Calculated properties

* the reaction HCOOH* → COOH* + H* on Ru(0001) precovered with 5.9 CH3 per nm², 1.02 nm² cell: rev-vdW-DF2 C-H distance in the transition state (breaking bond) 1.34 Å, magnitude of the transition state's imaginary frequency (rigid slab) 213 cm-1, net Bader charge on the adsorbate in the transition state -0.59 e, zero-point correction to the forward barrier -0.11 eV
* reaction MoO2(acac)2* + O* → MoO2(CH3C(O)CC(CH3)O)(acac)* + OH* on Mo(110) precovered with 4.6 O per nm², 1.75 nm² cell, acac: acetylacetonate: rev-vdW-DF2 C-H distance in the transition state (breaking bond) 1.58 Å, H-O distance in the transition state (forming bond) 1.19 Å, magnitude of the transition state's imaginary frequency (rigid slab) 1325 cm-1, net Bader charge on the adsorbate in the transition state -3.31 e, zero-point correction to the forward barrier -0.15 eV
* the reaction NiCp2* → Ni(cyclo[CCHCHCHCH])(Cp)* + H* on Ni/Si-terminated NiSi(111) precovered with 2.6 N(CH3)2 per nm², 1.54 nm² cell: rev-vdW-DF2 C-H distance in the transition state (breaking bond) 1.55 Å, magnitude of the transition state's imaginary frequency (rigid slab) 876 cm-1, net Bader charge on the adsorbate in the transition state -0.83 e, zero-point correction to the forward barrier -0.20 eV
* dissociation of adsorbed C2H2 into adsorbed CHC and H on Al/Rh-terminated RhAl(110) with 15.8 preadsorbed Al atoms per nm², A = 1.01 nm²: rev-vdW-DF2 (remark: the surface itself rearranges) C-H distance in the transition state (breaking bond) 1.80 Å, magnitude of the transition state's imaginary frequency (rigid slab) 831 cm-1, zero-point correction to the forward barrier -0.16 eV
* reaction Ni(EtCp)2* → Ni(cyclo[C(CHCH3)CHCHCHCH])(EtCp)* + H* on Al-terminated NiAl(100): rev-vdW-DF2 C-H distance in the transition state (breaking bond) 1.77 Å, magnitude of the transition state's imaginary frequency (rigid slab) 690 cm-1, net Bader charge on the adsorbate in the transition state -2.13 e, zero-point correction to the forward barrier -0.24 eV
* surface reaction CH3CH2CH2C_ads → CH3CH2CHC_ads + H_ads on single-crystal Rh(100): rev-vdW-DF2 C-H distance in the transition state (breaking bond) 1.61 Å, magnitude of the transition state's imaginary frequency (rigid slab) 799 cm-1, net Bader charge on the adsorbate in the transition state -0.31 e, zero-point correction to the forward barrier -0.13 eV
* elementary step CH3(ads) → CH2(ads) + H(ads) on IrAl(110) terminated by both Al and Ir, at CH3 precoverage of 7.8 nm⁻², A = 1.02 nm²: rev-vdW-DF2 C-H distance in the transition state (breaking bond) 1.58 Å, magnitude of the transition state's imaginary frequency (rigid slab) 728 cm-1, net Bader charge on the adsorbate in the transition state -0.72 e, zero-point correction to the forward barrier -0.19 eV